r²SCAN predicts that Hf substituting for V in CuMnVO4 in Cmcm (1 in 4) (remark: not the ground state) has a lattice constant a of 5.841 Å, a lattice parameter b of 8.687 Å, a lattice parameter c of 6.401 Å, an average bond length at the dopant site (4 nearest neighbors) of 1.945 Å and a relative change in volume per atom of 1.474 %.

PBEsol+DMFT gives the AsNiZn(001) surface in P4/nmm (5.5 Å film) a highest long-lived on-site d-electron moment in the paramagnetic (PM) phase of 0.122 Bohr magnetons, a maximum equal-time d-shell moment of 0.961 Bohr magnetons and a quasiparticle mass renormalization of 1.282.

HSE predicts that the neutral S vacancy (next to 1 In and 2 Sc) in a sheet of InS$_{3}$Sc (20-atom cell) has a calculated maximum gap around the Fermi energy of 2.476 eV and a calculated electronic gap between occupied and empty levels of 2.476 eV.

GGA-PBEsol gives substitutional Ge on the Al site (13-fold site) in Al$_{4}$Co$_{3}$Cu in P4/mmm (1 in 16) a density of states within about 0.4 eV of the Fermi energy of 0.453 states/eV per atom, a spin polarization near E$_{F}$ of 0.28 % and a maximum atom-resolved spin moment of 0.208 Bohr magnetons.